| Compound | System | Functional | Remark | log10[uptake rate on Cu(111) / uptake rate on SiO$_{2}$] at 150 °C | log10[uptake rate on Cu(111) / uptake rate on SiO$_{2}$] at 250 °C | log10[uptake rate on Cu(111) / uptake rate on SiO$_{2}$] at 350 °C |
|---|---|---|---|---|---|---|
| bare Cu(111) surface relative to amorphous SiO$_{2}$ with 4.1 OH nm⁻² | initial uptake of HfI4 after the inhibitor pyridine (100 Pa; a full layer wherever it stays), precursor at 10 Pa | transition-state theory on rev-vdW-DF2//r²SCAN+rVV10 (no better than guessing on published processes) | this method missed its lab check on sticking probabilities; first steps on ideal surfaces, not a film's selectivity; one patch of a glass that a learned potential made; the reference surface relaxed to a lower form; the slab has a lower form; this approach missed its lab check on selectivity; uptake on Cu(111) is rough | 0.0 | 0.0 | -0.8 |